Relaxed structures from a DFT study of a Si dangling bond (backed by three Si) near the interface of Al2O3 on Si(001)

They can include metastable forms and reference structures, such as a clean host or a free molecule. Learned potentials proposed many of the starting structures, and made any amorphous part.

A reaction's end (Al54ClH5O94Si104), relaxed in r2SCAN:
258
Lattice="10.8885 0 0 0 10.8885 0 0.0498 0.3116 31.9149" pbc="T T T"
O 1.455 4.245 0.065
O 3.841 6.927 0.194
Si 8.369 2.573 0.544
Si 0.23 5.292 0.529
Si 5.053 5.873 0.521
Si 5.967 10.493 0.502
Si 10.696 0.431 0.692
Si 2.564 3.189 0.727
Si 2.988 8.212 0.743
Si 7.71 8.859 0.777
Si 1.32 6.97 1.848
Si 6.778 6.959 1.8
Si 6.852 1.368 1.863
Si 9.551 4.166 1.872
Si 1.419 1.55 1.972
Si 4.094 4.335 2.031
Si 4.287 9.668 1.978
Si 9.492 9.749 1.986
Si 2.827 0.144 3.237
Si 5.5 2.844 3.19
Si 8.181 5.596 3.155
Si 10.891 8.319 3.233
Si 10.881 2.864 3.329
Si 2.682 5.67 3.329
Si 8.181 0.188 3.403
Si 5.54 8.279 3.356
Si 4.139 1.526 4.614
Si 6.845 4.229 4.562
Si 9.521 6.952 4.587
Si 1.409 9.68 4.578
Si 9.557 1.535 4.72
Si 1.364 4.254 4.658
Si 4.097 6.974 4.672
Si 6.861 9.649 4.72
Si 0.059 0.137 5.983
Si 5.47 0.156 6.01
Si 2.754 2.875 5.975
Si 8.18 2.915 6.01
Si 5.477 5.575 5.957
Si 10.888 5.615 5.989
Si 2.744 8.345 5.997
Si 8.22 8.289 6.032
Si 4.119 4.232 7.328
Si 1.386 6.97 7.347
Si 1.4 1.507 7.35
Si 6.836 1.525 7.365
Si 9.546 4.258 7.37
Si 6.826 6.929 7.356
Si 4.099 9.688 7.369
Si 9.593 9.673 7.352
Si 2.741 0.147 8.727
Si 8.223 0.15 8.701
Si 0.021 2.867 8.704
Si 5.464 2.89 8.706
Si 2.764 5.594 8.688
Si 8.192 5.601 8.735
Si 0.045 8.33 8.72
Si 5.468 8.31 8.708
Si 4.11 1.517 10.049
Si 1.393 4.236 10.043
Si 9.559 1.507 10.1
Si 6.835 4.23 10.081
Si 4.12 6.939 10.08
Si 9.556 6.99 10.065
Si 1.383 9.678 10.106
Si 6.856 9.671 10.052
Si 5.511 0.181 11.375
Si 2.734 2.852 11.397
Si 0.032 5.617 11.381
Si 2.748 8.293 11.433
Si 10.905 0.14 11.487
Si 8.165 2.857 11.452
Si 5.522 5.611 11.453
Si 8.201 8.325 11.452
Si 4.151 4.176 12.706
Si 9.529 4.291 12.719
Si 4.172 9.687 12.681
Si 1.394 1.52 12.818
Si 6.82 1.481 12.85
Si 1.368 6.934 12.795
Si 6.893 6.965 12.864
Si 9.51 9.682 12.867
Si 2.811 5.519 14.018
Si 10.833 2.941 14.067
Si 5.517 8.422 14.11
Si 2.843 10.988 14.07
Si 5.437 2.859 14.177
Si 8.261 5.569 14.239
Si 10.865 8.274 14.181
Si 8.14 0.145 14.29
Si 4.136 6.973 15.267
Si 1.434 4.189 15.373
Si 1.422 9.674 15.381
Si 9.488 1.658 15.531
Si 6.813 4.192 15.546
Si 4.091 1.466 15.568
Si 9.586 6.937 15.698
Si 6.755 9.676 15.729
Si 0.448 0.606 16.427
Si 2.152 2.281 16.578
Si 2.661 8.139 16.625
Si 5.67 5.901 16.651
Si 0.51 5.803 16.765
Si 7.944 2.726 17.049
Si 7.96 8.091 17.039
Si 5.583 0.424 17.103
O 1.564 7.015 17.177
O 6.839 6.893 17.305
O 6.956 1.379 17.517
H 4.866 5.362 17.766
O 3.594 8.723 17.795
H 0.134 0.319 17.855
O 2.202 2.352 18.241
O 0.426 5.03 18.208
O 8.509 8.747 18.406
O 8.281 3.349 18.476
O 5.188 0.365 18.741
Al 1.072 3.624 19.248
Al 1.617 0.849 19.286
O 1.508 10.025 19.271
Al 7.022 0.882 19.412
Al 3.744 8.268 19.452
O 8.784 0.609 19.603
O 2.517 4.673 19.574
O 5.447 7.627 19.582
O 0.347 2.05 19.682
Al 1.176 6.049 19.742
O 5.445 4.696 19.814
O 7.936 5.621 19.852
Al 8.652 9.637 19.938
Al 6.274 6.166 20.008
O 2.262 7.473 20
Al 7.626 3.783 20.143
O 10.704 7.207 20.085
O 6.584 2.292 20.316
Al 0.869 8.781 20.349
O 6.911 10.164 20.329
Al 4.439 11.084 20.427
O 2.895 1.04 20.512
Al 9.835 1.602 20.628
Al 3.923 4.426 20.555
O 0.301 4.678 20.577
Al 9.134 6.636 20.697
O 4.29 9.388 20.715
O 10.183 9.63 20.802
Al 6.036 8.699 20.979
O 8.095 8.111 21.087
O 9.077 3.137 21.157
O 4.145 3.035 21.612
O 6.115 6.632 21.764
O 5.231 0.728 21.93
O 10.621 0.933 22.045
O 6.937 4.059 22.044
O 3.423 5.498 21.982
Al 2.83 1.905 22.057
Al 5.859 2.498 22.06
Al 10.447 4.438 22.139
O 1.395 9.216 22.101
O 9.095 5.693 22.226
O 1.536 3.109 22.366
Al 10.66 10.035 22.514
Al 4.665 6.468 22.735
O 6.236 9.136 22.744
O 7.38 1.667 22.898
Al 8.226 8.447 22.887
Al 6.685 10.929 22.907
Al 8.338 3.117 22.963
Al 2.188 4.643 22.953
O 0.736 5.604 23.043
Al 7.237 5.575 23.087
O 10.014 8.301 23.176
O 2.197 0.891 23.334
O 4.001 7.964 23.26
O 8.373 10.218 23.254
O 10.083 3.174 23.441
Al 2.447 8.775 23.397
Al 0.446 1.815 23.504
Al 10.924 6.986 23.94
O 7.665 7.148 23.947
O 5.304 2.73 23.951
O 5.501 5.572 23.97
O 10.779 10.808 24.245
O 7.959 4.343 24.297
Al 5 9.178 24.274
O 3.01 4.12 24.398
O 5.753 10.828 24.501
O 1.487 7.84 24.555
Al 4.764 4.206 24.688
O 3.221 9.756 24.723
Al 9.162 10.479 24.84
Al 2.162 0.451 25.089
Al 5.092 1.426 25.078
O 1.06 2.065 25.288
O 10.262 6.144 25.339
Al 8.888 5.045 25.58
Al 7.414 7.669 25.634
O 3.467 1.581 25.705
O 5.73 8.299 25.654
O 8.557 9.044 25.702
Al 2.33 3.18 25.843
O 8.594 0.616 26.178
Al 2.025 8.44 26.175
O 7.732 6.085 26.425
O 1.464 10.221 26.439
O 5.904 2.027 26.542
O 4.495 4.337 26.464
O 1.871 4.93 26.506
O 9.888 4.204 26.799
O 3.494 7.453 26.763
Al 0.297 5.732 26.897
Al 3.406 5.709 27.057
O 0.825 7.503 27.134
Al 7.382 1.377 27.154
Al 5.205 8.098 27.416
Al 8.245 9.739 27.369
Al 4.741 2.868 27.648
O 2.732 2.905 27.734
O 7.268 8.271 27.698
Al 0.435 10.841 27.752
O 9.961 9.701 27.939
Al 9.701 2.961 27.988
O 7.987 2.641 28.171
O 5.657 6.502 28.218
Al 7.637 6.561 28.151
O 7.055 10.888 28.183
O 10.636 1.498 28.344
Al 10.679 8.104 28.438
O 9.484 6.838 28.464
O 4.742 9.383 28.476
O 4.438 1.351 28.732
O 0.544 5.205 28.663
O 3.33 5.279 28.835
Al 2.712 1.551 28.939
O 5.624 3.767 28.923
Al 1.931 4.188 28.9
O 1.826 10.944 28.939
Al 5.483 10.8 29.122
O 7.97 5.225 29.304
Al 5.016 5.384 29.414
Al 7.297 3.627 29.521
Al 9.84 5.392 29.602
O 9.928 3.502 29.677
O 0.686 8.55 29.788
O 1.663 2.683 29.91
H 5.134 8.468 30.075
Al 10.864 2.056 30.187
H 6.653 8.375 30.211
Al 1.434 9.925 30.368
O 5.836 8.105 30.648
Cl 8.661 8.96 30.787
O 5.732 11.039 30.84
O 0.41 0.4 31.048
O 7.552 3.143 31.141
O 5.409 5.386 31.075
O 10.32 6.005 31.148
O 2.651 9.569 31.489
H 3.429 2.872 31.566
O 9.79 1.97 31.883

A reaction's end (Al54ClH5O94Si104), relaxed in r2SCAN:
258
Lattice="10.8885 0 0 0 10.8885 0 0.0498 0.3116 31.9149" pbc="T T T"
O 1.419 4.256 0.031
O 9.916 1.844 0.151
O 4.074 7.029 0.155
Si 6.066 10.385 0.4
Si 0.201 5.289 0.537
Si 5.165 5.875 0.549
Si 8.419 2.614 0.593
Si 7.86 8.725 0.649
Si 2.546 3.211 0.694
Si 3.036 8.179 0.669
Si 10.795 0.544 0.829
Si 6.891 1.312 1.798
Si 1.373 6.95 1.821
Si 9.559 4.2 1.94
Si 6.839 6.985 1.865
Si 4.306 9.687 1.897
Si 9.537 9.757 1.937
Si 4.122 4.325 1.983
Si 1.499 1.629 2.085
Si 5.54 2.817 3.137
Si 2.904 0.16 3.247
Si 8.218 5.625 3.218
Si 0.057 8.335 3.197
Si 2.721 5.652 3.313
Si 5.525 8.301 3.333
Si 8.198 0.156 3.369
Si 0.022 2.91 3.389
Si 6.864 4.213 4.549
Si 4.2 1.54 4.621
Si 9.581 6.987 4.597
Si 1.455 9.687 4.559
Si 9.569 1.52 4.701
Si 1.404 4.281 4.691
Si 4.117 6.974 4.659
Si 6.869 9.653 4.705
Si 5.498 5.57 5.942
Si 0.088 0.137 5.965
Si 5.512 0.167 6.019
Si 2.793 2.879 5.978
Si 8.201 2.904 6.001
Si 0.039 5.643 6.01
Si 2.771 8.346 5.991
Si 8.244 8.304 6.021
Si 1.426 1.508 7.339
Si 4.147 4.24 7.332
Si 6.854 6.928 7.338
Si 9.616 9.685 7.345
Si 6.868 1.531 7.378
Si 9.571 4.26 7.356
Si 1.418 6.99 7.365
Si 4.127 9.692 7.36
Si 2.763 0.148 8.72
Si 8.253 0.157 8.706
Si 0.046 2.87 8.694
Si 5.489 2.896 8.71
Si 2.791 5.601 8.693
Si 8.214 5.6 8.724
Si 0.062 8.343 8.723
Si 5.496 8.31 8.696
Si 4.129 1.521 10.044
Si 1.413 4.239 10.039
Si 6.879 9.673 10.046
Si 9.586 1.516 10.101
Si 6.858 4.237 10.081
Si 4.147 6.947 10.079
Si 9.574 6.993 10.059
Si 1.402 9.688 10.107
Si 5.53 0.182 11.369
Si 2.751 2.855 11.395
Si 0.05 5.62 11.376
Si 2.767 8.298 11.429
Si 8.218 8.326 11.449
Si 0.038 0.147 11.49
Si 8.186 2.863 11.451
Si 5.543 5.617 11.454
Si 4.167 4.182 12.703
Si 9.547 4.298 12.718
Si 4.189 9.692 12.679
Si 1.411 1.526 12.821
Si 6.837 1.486 12.844
Si 1.385 6.937 12.791
Si 6.909 6.97 12.865
Si 9.526 9.686 12.863
Si 2.823 5.522 14.016
Si 10.846 2.946 14.068
Si 5.529 8.424 14.11
Si 2.858 10.992 14.069
Si 5.451 2.862 14.173
Si 8.275 5.574 14.239
Si 10.879 8.277 14.177
Si 8.153 0.148 14.286
Si 4.147 6.977 15.268
Si 1.444 4.195 15.375
Si 1.436 9.676 15.377
Si 9.498 1.662 15.53
Si 6.826 4.196 15.543
Si 4.101 1.474 15.565
Si 9.597 6.944 15.697
Si 6.766 9.682 15.725
Si 0.46 0.608 16.42
Si 2.16 2.285 16.577
Si 2.668 8.139 16.627
Si 5.681 5.903 16.651
Si 0.515 5.805 16.769
Si 7.95 2.728 17.048
Si 7.966 8.098 17.037
Si 5.588 0.429 17.097
O 1.571 7.015 17.176
O 6.844 6.902 17.297
O 6.96 1.383 17.513
H 0.146 0.318 17.848
H 4.883 5.359 17.766
O 3.594 8.723 17.801
O 2.198 2.353 18.239
O 0.419 5.032 18.212
O 8.508 8.75 18.406
O 8.281 3.35 18.477
O 5.188 0.369 18.733
Al 1.068 3.625 19.249
Al 1.606 0.847 19.283
O 1.494 10.022 19.277
Al 7.016 0.885 19.412
Al 3.733 8.265 19.459
O 8.777 0.608 19.601
O 2.511 4.675 19.571
O 5.435 7.619 19.595
O 0.338 2.052 19.674
O 5.428 4.693 19.82
Al 1.168 6.047 19.75
O 7.92 5.618 19.853
Al 8.639 9.637 19.941
Al 6.258 6.158 20.028
O 2.251 7.472 20.005
Al 7.62 3.78 20.144
O 10.691 7.201 20.087
O 6.577 2.292 20.318
O 6.899 10.166 20.328
Al 4.435 0.199 20.418
Al 0.855 8.776 20.354
O 2.891 1.043 20.5
Al 9.826 1.606 20.622
Al 3.908 4.425 20.564
O 0.304 4.674 20.588
Al 9.118 6.637 20.696
O 4.282 9.393 20.71
O 10.168 9.62 20.803
Al 6.024 8.702 20.98
O 8.072 8.107 21.087
O 9.065 3.137 21.154
O 4.137 3.03 21.612
O 6.099 6.613 21.781
O 5.22 0.73 21.926
O 10.616 0.928 22.031
O 3.402 5.487 21.995
Al 2.825 1.897 22.051
Al 5.847 2.501 22.069
O 6.927 4.055 22.052
Al 10.431 4.446 22.143
O 1.372 9.197 22.112
O 9.083 5.694 22.222
O 1.537 3.101 22.377
Al 10.634 10.031 22.515
O 6.217 9.132 22.747
Al 4.648 6.45 22.754
O 7.365 1.67 22.91
Al 8.207 8.439 22.891
Al 6.666 10.93 22.9
Al 8.328 3.118 22.968
Al 2.172 4.637 22.976
O 0.715 5.599 23.075
Al 7.217 5.568 23.093
O 9.994 8.298 23.181
O 8.36 10.222 23.203
O 2.187 0.861 23.305
O 3.983 7.951 23.254
O 10.073 3.171 23.43
Al 2.434 8.764 23.403
Al 0.434 1.814 23.486
O 7.648 7.136 23.948
O 5.282 2.73 23.958
O 5.486 5.555 23.989
Al 10.915 7.001 23.956
O 10.735 10.812 24.239
O 7.969 4.356 24.303
Al 4.986 9.173 24.272
O 2.992 4.128 24.427
O 5.741 10.828 24.5
O 1.475 7.845 24.586
Al 4.747 4.197 24.728
O 3.225 9.75 24.711
Al 9.106 10.5 24.806
Al 2.163 0.448 25.056
Al 5.062 1.422 25.081
O 1.046 2.059 25.242
O 10.248 6.226 25.39
Al 8.875 5.098 25.583
Al 7.366 7.665 25.628
O 5.684 8.269 25.648
O 8.463 9.069 25.645
O 3.436 1.576 25.695
Al 2.29 3.168 25.849
O 8.532 0.631 26.143
Al 2.048 8.446 26.192
O 7.694 6.093 26.434
O 1.476 10.222 26.392
O 4.465 4.325 26.507
O 1.827 4.928 26.525
O 5.831 2.051 26.55
O 9.884 4.282 26.804
O 3.471 7.393 26.76
Al 0.281 5.746 26.937
Al 7.321 1.399 27.121
Al 3.365 5.667 27.092
O 0.86 7.554 27.258
Al 8.147 9.777 27.304
Al 5.16 8.067 27.418
Al 0.363 10.891 27.593
Al 4.676 2.831 27.702
O 2.674 2.883 27.734
O 7.245 8.274 27.686
O 9.927 9.707 27.771
Al 9.694 2.964 27.907
O 10.769 1.612 28.04
O 6.88 10.87 28.033
O 7.966 2.681 28.082
Al 7.587 6.569 28.163
O 5.645 6.502 28.274
Al 10.545 8.161 28.364
O 4.598 9.359 28.376
O 9.447 6.848 28.487
O 4.303 1.296 28.749
O 0.535 5.225 28.712
Al 2.557 1.486 28.899
Al 1.875 4.129 28.94
O 3.312 5.21 28.878
O 1.652 10.841 28.922
O 5.618 3.702 28.982
Al 5.369 10.72 29.053
O 7.954 5.218 29.289
Al 5.017 5.334 29.428
Al 7.341 3.591 29.523
O 9.87 3.473 29.621
Al 9.807 5.348 29.588
O 1.537 2.613 29.895
O 0.126 8.723 30.014
Cl 8.916 0.471 30.092
Al 10.675 1.959 30.209
Al 1.313 9.987 30.429
H 10.165 8.721 30.542
O 5.698 10.864 30.767
O 5.558 5.519 31.042
O 7.624 3.241 31.188
O 10.236 6.019 31.163
O 8.621 8.36 31.175
O 0.62 0.489 31.257
H 8.902 7.435 31.32
O 2.573 9.295 31.288
H 3.365 2.879 31.51

A reaction's end (Al54ClH5O94Si104), relaxed in r2SCAN:
258
Lattice="10.8885 0 0 0 10.8885 0 0.0498 0.3116 31.9149" pbc="T T T"
O 1.455 4.245 0.065
O 3.839 6.925 0.193
Si 8.369 2.574 0.543
Si 0.23 5.292 0.529
Si 5.052 5.873 0.52
Si 5.967 10.493 0.501
Si 10.696 0.431 0.691
Si 2.564 3.189 0.726
Si 2.987 8.212 0.742
Si 7.709 8.858 0.777
Si 1.319 6.971 1.847
Si 6.777 6.959 1.801
Si 6.852 1.368 1.863
Si 9.551 4.166 1.872
Si 1.419 1.55 1.971
Si 4.094 4.334 2.03
Si 4.287 9.668 1.977
Si 9.492 9.749 1.985
Si 2.827 0.144 3.235
Si 5.499 2.843 3.189
Si 8.181 5.595 3.155
Si 10.891 8.319 3.233
Si 10.881 2.863 3.329
Si 2.682 5.67 3.328
Si 8.18 0.188 3.402
Si 5.539 8.279 3.356
Si 4.138 1.525 4.613
Si 6.845 4.229 4.561
Si 9.52 6.952 4.587
Si 1.408 9.68 4.577
Si 9.557 1.535 4.719
Si 1.364 4.253 4.657
Si 4.096 6.973 4.671
Si 6.861 9.649 4.719
Si 0.059 0.137 5.982
Si 5.47 0.156 6.009
Si 2.754 2.875 5.974
Si 8.18 2.915 6.009
Si 5.477 5.575 5.956
Si 10.888 5.614 5.989
Si 2.744 8.345 5.996
Si 8.22 8.289 6.032
Si 1.4 1.507 7.35
Si 4.119 4.231 7.328
Si 1.386 6.97 7.347
Si 6.836 1.525 7.364
Si 9.546 4.258 7.37
Si 6.825 6.929 7.355
Si 4.099 9.688 7.368
Si 9.593 9.673 7.351
Si 2.741 0.147 8.726
Si 8.222 0.15 8.7
Si 0.021 2.867 8.704
Si 5.464 2.89 8.705
Si 2.764 5.594 8.687
Si 8.192 5.601 8.734
Si 0.045 8.33 8.719
Si 5.468 8.309 8.707
Si 4.11 1.517 10.048
Si 1.393 4.236 10.043
Si 9.559 1.507 10.099
Si 6.835 4.23 10.08
Si 4.12 6.939 10.079
Si 9.556 6.99 10.065
Si 1.382 9.678 10.106
Si 6.856 9.671 10.051
Si 5.511 0.181 11.375
Si 2.733 2.852 11.397
Si 0.032 5.617 11.381
Si 2.748 8.293 11.432
Si 10.905 0.14 11.487
Si 8.165 2.857 11.451
Si 5.522 5.611 11.453
Si 8.201 8.325 11.451
Si 4.151 4.176 12.705
Si 9.529 4.291 12.718
Si 4.172 9.687 12.681
Si 1.393 1.52 12.818
Si 6.82 1.482 12.849
Si 1.368 6.934 12.795
Si 6.893 6.966 12.863
Si 9.51 9.682 12.866
Si 2.811 5.519 14.017
Si 10.833 2.941 14.066
Si 5.517 8.422 14.109
Si 2.842 10.989 14.07
Si 5.437 2.859 14.176
Si 8.26 5.57 14.239
Si 10.864 8.275 14.181
Si 8.139 0.145 14.29
Si 4.136 6.974 15.266
Si 1.433 4.189 15.372
Si 1.422 9.674 15.381
Si 9.488 1.658 15.53
Si 6.812 4.193 15.546
Si 4.09 1.466 15.567
Si 9.586 6.937 15.697
Si 6.755 9.676 15.729
Si 0.448 0.606 16.427
Si 2.152 2.281 16.578
Si 2.661 8.139 16.625
Si 5.67 5.901 16.651
Si 0.51 5.803 16.765
Si 7.944 2.726 17.048
Si 7.96 8.092 17.039
Si 5.582 0.425 17.102
O 1.564 7.016 17.176
O 6.838 6.894 17.305
O 6.956 1.379 17.516
H 4.865 5.364 17.765
O 3.595 8.722 17.795
H 0.134 0.32 17.855
O 2.202 2.353 18.241
O 0.426 5.03 18.207
O 8.509 8.747 18.404
O 8.282 3.348 18.476
O 5.187 0.366 18.741
Al 1.071 3.625 19.248
Al 1.616 0.85 19.285
O 1.508 10.025 19.27
Al 7.022 0.883 19.412
Al 3.743 8.268 19.452
O 8.785 0.609 19.602
O 2.516 4.673 19.575
O 5.446 7.626 19.582
O 0.347 2.051 19.681
Al 1.175 6.049 19.742
O 5.443 4.697 19.813
O 7.936 5.62 19.851
Al 8.652 9.637 19.936
Al 6.273 6.165 20.008
O 2.262 7.473 20
Al 7.628 3.782 20.143
O 10.704 7.208 20.084
O 6.584 2.293 20.315
Al 0.869 8.781 20.348
O 6.911 10.164 20.328
Al 4.439 11.084 20.426
O 2.895 1.04 20.512
Al 9.835 1.602 20.627
Al 3.922 4.427 20.555
O 0.299 4.679 20.575
Al 9.135 6.635 20.696
O 4.29 9.388 20.714
O 10.183 9.631 20.801
Al 6.036 8.7 20.978
O 8.095 8.111 21.086
O 9.078 3.137 21.157
O 4.145 3.035 21.612
O 6.116 6.631 21.764
O 5.232 0.728 21.929
O 10.621 0.933 22.044
O 6.937 4.059 22.043
O 3.423 5.498 21.982
Al 2.828 1.907 22.056
Al 5.859 2.498 22.059
Al 10.448 4.437 22.139
O 1.395 9.217 22.1
O 9.095 5.693 22.226
O 1.535 3.111 22.365
Al 10.66 10.036 22.513
Al 4.665 6.468 22.735
O 6.235 9.137 22.743
O 7.38 1.667 22.898
Al 8.226 8.447 22.886
Al 6.686 10.929 22.906
Al 8.338 3.117 22.963
Al 2.188 4.644 22.953
O 0.736 5.604 23.043
Al 7.237 5.575 23.086
O 10.014 8.302 23.175
O 2.196 0.893 23.333
O 4.001 7.964 23.259
O 8.373 10.218 23.253
O 10.083 3.173 23.442
Al 2.448 8.775 23.396
Al 0.444 1.814 23.505
O 5.305 2.73 23.95
Al 10.924 6.987 23.94
O 7.665 7.148 23.947
O 5.501 5.572 23.97
O 10.778 10.809 24.244
O 7.959 4.343 24.297
Al 5.001 9.179 24.273
O 3.01 4.121 24.398
O 5.753 10.828 24.5
O 1.487 7.84 24.554
Al 4.765 4.206 24.688
O 3.221 9.758 24.721
Al 9.161 10.479 24.839
Al 2.163 0.451 25.088
Al 5.092 1.426 25.077
O 1.059 2.064 25.288
O 10.262 6.144 25.339
Al 8.888 5.046 25.579
Al 7.414 7.67 25.633
O 3.468 1.582 25.704
O 5.73 8.3 25.653
O 8.557 9.046 25.702
Al 2.33 3.18 25.842
O 8.595 0.618 26.177
Al 2.024 8.44 26.175
O 7.732 6.086 26.424
O 1.465 10.221 26.438
O 5.904 2.027 26.541
O 4.495 4.338 26.463
O 1.871 4.93 26.507
O 9.888 4.205 26.799
O 3.494 7.453 26.762
Al 0.296 5.733 26.897
Al 3.406 5.709 27.057
O 0.825 7.503 27.134
Al 7.382 1.377 27.152
Al 5.205 8.098 27.415
Al 8.245 9.74 27.369
Al 4.741 2.868 27.647
O 2.733 2.905 27.733
O 7.268 8.271 27.697
Al 0.435 10.842 27.751
O 9.961 9.701 27.938
Al 9.701 2.961 27.987
O 7.987 2.641 28.17
O 5.657 6.503 28.218
Al 7.637 6.562 28.15
O 7.055 10.889 28.182
O 10.636 1.499 28.343
Al 10.679 8.105 28.438
O 9.484 6.838 28.463
O 4.741 9.384 28.474
O 4.438 1.351 28.732
O 0.543 5.205 28.663
O 3.331 5.279 28.834
Al 2.712 1.551 28.939
O 5.624 3.767 28.923
Al 1.931 4.189 28.897
O 1.826 10.945 28.938
Al 5.484 10.8 29.121
O 7.971 5.225 29.303
Al 5.016 5.384 29.413
Al 7.298 3.627 29.52
Al 9.84 5.393 29.602
O 9.927 3.502 29.676
O 0.686 8.55 29.787
O 1.663 2.684 29.909
H 5.128 8.468 30.08
Al 10.864 2.057 30.186
H 6.648 8.376 30.214
Al 1.434 9.925 30.367
O 5.831 8.106 30.651
Cl 8.66 8.953 30.787
O 5.733 11.039 30.839
O 0.41 0.4 31.047
O 7.552 3.144 31.14
O 5.41 5.387 31.074
O 10.32 6.005 31.148
O 2.652 9.569 31.488
H 3.429 2.872 31.565
O 9.79 1.971 31.882
